Calculated properties

At the PBEsol level, Fe3 Ga1 (space group I4/mmm) (remark: not the ground state) shows a net moment of 0.36 μB per atom.
According to PBE, As1 B1 Mn2 V1 (space group Cmcm) has a net moment of 0.88 μB per atom.
At the PBE+D3(BJ) level, Hf2VS6 (space group C2/m) shows a net moment of 0.11 μB per atom.
At the PBE level, Cr3 Hf2 Mo5 Ta2 (space group P6₃/mmc) shows a net moment of 0.00 μB per atom.